RbMnSe₂(100) slab (I4̄m2, #119), 7.9 Å thin film / PBEsol+DMFT / calculated band gap: 0.0 eV